1. wurtzite GaN, Cu-on-Ga substitution (Cu_{Ga}), in its lowest form at each charge: r²SCAN (remark: not checked against measurements) relaxation volume (charge +1, Fermi level at the valence band top) 0.3 Å³, relaxation volume (charge +1, Fermi level at the conduction band bottom) 6.0 Å³, slope of the formation energy with tensile biaxial strain in the (001) plane (charge +1, Fermi level at the valence band top) -30 meV/%, slope of the formation energy with tensile strain under uniaxial stress along [100] (charge +1, Fermi level at the valence band top) -10 meV/%
2. C54-Si2Ti, In-on-Si substitution (In_{Si}): RPBE (remark: not checked against measurements) relaxation volume 11.8 Å³, slope of the formation energy with tensile biaxial strain in the (001) plane -155 meV/%, slope of the formation energy with tensile strain under uniaxial stress along [100] -76 meV/%
3. monoclinic HfO2 (P21/c), Au on Hf's site, in its lowest form at each charge: HSEsol (remark: not checked against measurements) relaxation volume (charge +2, Fermi level at the valence band top) -2.4 Å³, relaxation volume (charge +2, Fermi level at the conduction band bottom) 1.2 Å³
4. diamond cubic Si (Fd-3m), W at an interstitial site (W_{i}), in the lowest form on its migration path: r²SCAN (remark: this method missed its lab check) relaxation volume (charge 0) 2.4 Å³
5. 4H-CSi, F at an interstitial site (F_{i}), in its lowest form at each charge: r²SCAN (remark: not checked against measurements) relaxation volume (charge -1, Fermi level at the valence band top) 9.0 Å³, relaxation volume (charge -1, Fermi level at the conduction band bottom) 8.7 Å³, slope of the formation energy with tensile biaxial strain in the (001) plane (charge -1, Fermi level at the valence band top) -195 meV/%, slope of the formation energy with tensile strain under uniaxial stress along [100] (charge -1, Fermi level at the valence band top) -78 meV/%
6. Ta (Im-3m), Mo on Ta's site: PBEsol (remark: this method missed its lab check) relaxation volume -2.7 Å³, slope of the formation energy with tensile biaxial strain in the (110) plane 33 meV/%, slope of the formation energy with tensile strain under uniaxial stress along [100] 9 meV/%
7. monoclinic Ga2O3, Hg-on-Ga substitution (Hg_{Ga}), in its lowest form at each charge: DD-r2SCAN (remark: not checked against measurements) relaxation volume (charge 0) 10.9 Å³
8. GaInO4Zn (P2/m), P-on-O substitution (P_{O}), with its cations ordered, in its lowest form at each charge: DD-r2SCAN (remark: not checked against measurements) relaxation volume (charge -1, Fermi level at the valence band top) 16.8 Å³, relaxation volume (charge -1, Fermi level at the conduction band bottom) 13.1 Å³, slope of the formation energy with tensile biaxial strain in the (001) plane (charge -1, Fermi level at the valence band top) -169 meV/%, slope of the formation energy with tensile strain under uniaxial stress along [100] (charge -1, Fermi level at the valence band top) -50 meV/%
9. rutile O2Sn, Mg-on-Sn substitution (Mg_{Sn}), in its lowest form at each charge: r²SCAN (remark: not checked against measurements) relaxation volume (charge -2, Fermi level at the valence band top) 1.7 Å³, relaxation volume (charge -2, Fermi level at the conduction band bottom) -15.5 Å³, slope of the formation energy with tensile biaxial strain in the (001) plane (charge -2, Fermi level at the valence band top) -47 meV/%, slope of the formation energy with tensile strain under uniaxial stress along [100] (charge -2, Fermi level at the valence band top) -9 meV/%
10. zinc-blende GeSi, B at an interstitial site (B_{i}), an ordered alloy, in its lowest form at each charge: r²SCAN (remark: not checked against measurements) relaxation volume (charge +1, Fermi level at the valence band top) 0.2 Å³, relaxation volume (charge +1, Fermi level at the conduction band bottom) -2.6 Å³, slope of the formation energy with tensile biaxial strain in the (001) plane (charge +1, Fermi level at the valence band top) -1 meV/%, slope of the formation energy with tensile strain under uniaxial stress along [110] (charge +1, Fermi level at the valence band top, minimum over orientations) -8 meV/%, slope of the formation energy with tensile strain under uniaxial stress along [110] (charge +1, Fermi level at the valence band top, maximum over orientations) 7 meV/%
11. Rh (Fm-3m), W on Rh's site: RPBE (remark: the same calculation in PBEsol missed its lab check) relaxation volume 1.7 Å³, slope of the formation energy with tensile biaxial strain in the (111) plane -38 meV/%, slope of the formation energy with tensile strain under uniaxial stress along [100] -10 meV/%
12. Si2W (I4/mmm), Al-on-Si substitution (Al_{Si}): r²SCAN relaxation volume (225-site supercell) 2.2 Å³, distance from the defect atom to the nearest Si atom 2.57 Å, Bader charge of the Al defect atom 2.07 e
13. wurtzite AlN (P6_3mc), H–C complex (H_{i}–C_{N}), in its lowest form at each charge: DD-r2SCAN (remark: the pair may not be bound; not checked against measurements) relaxation volume (charge -2, Fermi level at the valence band top) 8.8 Å³, relaxation volume (charge -2, Fermi level at the conduction band bottom) -5.3 Å³, slope of the formation energy with tensile biaxial strain in the (001) plane (charge -2, Fermi level at the valence band top) -347 meV/%, slope of the formation energy with tensile strain under uniaxial stress along [100] (charge -2, Fermi level at the valence band top, minimum over orientations) -125 meV/%, slope of the formation energy with tensile strain under uniaxial stress along [100] (charge -2, Fermi level at the valence band top, maximum over orientations) -121 meV/%
14. Mo (Im-3m), Te on Mo's site: r²SCAN relaxation volume (216-site supercell) 4.0 Å³, distance from the defect atom to the nearest Mo atom 2.79 Å, Bader charge of the Te defect atom -0.68 e
15. BN (F-43m), Na at an interstitial site (Na_{i}), in the lowest form on its migration path: r²SCAN (remark: not checked against measurements) relaxation volume (charge +1, Fermi level at the valence band top) 13.4 Å³, relaxation volume (charge +1, Fermi level at the conduction band bottom) 14.0 Å³
16. HfZrO4 (Pc), Sr on Hf's site, an ordered alloy, in its lowest form at each charge: HSE06 (remark: not checked against measurements) relaxation volume (charge -2, Fermi level at the valence band top) 14.9 Å³, relaxation volume (charge -2, Fermi level at the conduction band bottom) 11.4 Å³, slope of the formation energy with tensile biaxial strain in the (001) plane (charge -2, Fermi level at the valence band top) -253 meV/%, slope of the formation energy with tensile strain under uniaxial stress along [100] (charge -2, Fermi level at the valence band top) -31 meV/%
17. Al (Fm-3m), Al-site Y at the (111) ISF: r2SCAN (VASP) relaxation volume (far from the fault) 18.1 Å³
18. L12 Al3Sc, Re-on-Al substitution (Re_{Al}): PBEsol (remark: not checked against measurements) relaxation volume -1.3 Å³, slope of the formation energy with tensile biaxial strain in the (001) plane (minimum over orientations) 0 meV/%, slope of the formation energy with tensile biaxial strain in the (001) plane (maximum over orientations) 35 meV/%, slope of the formation energy with tensile strain under uniaxial stress along [100] (minimum over orientations) -14 meV/%, slope of the formation energy with tensile strain under uniaxial stress along [100] (maximum over orientations) 14 meV/%
19. β-N4Si3 (P6_3/m), C-on-Si substitution (C_{Si}), in its lowest form at each charge: HSE06 (remark: not checked against measurements) relaxation volume (charge 0) -11.4 Å³, slope of the formation energy with tensile biaxial strain in the (001) plane (charge 0) 283 meV/%, slope of the formation energy with tensile strain under uniaxial stress along [100] (charge 0, minimum over orientations) 65 meV/%, slope of the formation energy with tensile strain under uniaxial stress along [100] (charge 0, maximum over orientations) 95 meV/%
20. C (Fd-3m), Al on C's site next to O on C's site, in its lowest form at each charge: DD-r2SCAN relaxation volume (charge 0) 11.6 Å³, slope of the formation energy with tensile biaxial strain in the (001) plane (charge 0, minimum over orientations) -670 meV/%, slope of the formation energy with tensile biaxial strain in the (001) plane (charge 0, maximum over orientations) -485 meV/%, slope of the formation energy with tensile strain under uniaxial stress along [110] (charge 0, minimum over orientations) -431 meV/%, slope of the formation energy with tensile strain under uniaxial stress along [110] (charge 0, maximum over orientations) -233 meV/%
21. alpha-quartz SiO2 (P3221), B on Si's site next to F on O's site, in its lowest form at each charge: DD-r2SCAN (remark: not checked against measurements) relaxation volume (charge 0) -6.7 Å³, slope of the formation energy with tensile biaxial strain in the (001) plane (charge 0) 33 meV/%, slope of the formation energy with tensile strain under uniaxial stress along [100] (charge 0, minimum over orientations) -1 meV/%, slope of the formation energy with tensile strain under uniaxial stress along [100] (charge 0, maximum over orientations) 41 meV/%
22. anatase (O2Ti), F–Al complex (F_{O}–Al_{Ti}), in its lowest form at each charge: r²SCAN (remark: not checked against measurements) relaxation volume (charge 0) -2.8 Å³, slope of the formation energy with tensile biaxial strain in the (001) plane (charge 0) 21 meV/%, slope of the formation energy with tensile strain under uniaxial stress along [100] (charge 0, minimum over orientations) 3 meV/%, slope of the formation energy with tensile strain under uniaxial stress along [100] (charge 0, maximum over orientations) 14 meV/%
23. Al3Hf (I4/mmm), Al monovacancy (V_{Al}), site of multiplicity 2 and symmetry 4/mmm, D022 structure: r²SCAN relaxation volume (108-site supercell) -2.1 Å³
24. Au (Fm-3m), Ti on Au's site: PBEsol (remark: this method missed its lab check) relaxation volume -1.3 Å³, slope of the formation energy with tensile biaxial strain in the (111) plane 9 meV/%, slope of the formation energy with tensile strain under uniaxial stress along [100] 1 meV/%
25. alpha-Al2O3 (R-3c), F on O's site next to Mg on Al's site, in its lowest form at each charge: DD-r2SCAN (remark: the pair may not be bound; not checked against measurements) relaxation volume (charge -2, Fermi level at the valence band top) 10.9 Å³, relaxation volume (charge -2, Fermi level at the conduction band bottom) -5.2 Å³, slope of the formation energy with tensile biaxial strain in the (001) plane (charge -2, Fermi level at the valence band top) -511 meV/%, slope of the formation energy with tensile strain under uniaxial stress along [100] (charge -2, Fermi level at the valence band top, minimum over orientations) -204 meV/%, slope of the formation energy with tensile strain under uniaxial stress along [100] (charge -2, Fermi level at the valence band top, maximum over orientations) -159 meV/%
26. zinc-blende AsGa, As self-interstitial (As_{i}), in its lowest form at each charge: HSE06 relaxation volume (charge +1, Fermi level at the valence band top) 30.3 Å³, relaxation volume (charge +1, Fermi level at the conduction band bottom) 49.0 Å³, slope of the formation energy with tensile biaxial strain in the (001) plane (charge +1, Fermi level at the valence band top, minimum over orientations) -226 meV/%, slope of the formation energy with tensile biaxial strain in the (001) plane (charge +1, Fermi level at the valence band top, maximum over orientations) -18 meV/%, slope of the formation energy with tensile strain under uniaxial stress along [110] (charge +1, Fermi level at the valence band top, minimum over orientations) -119 meV/%, slope of the formation energy with tensile strain under uniaxial stress along [110] (charge +1, Fermi level at the valence band top, maximum over orientations) -3 meV/%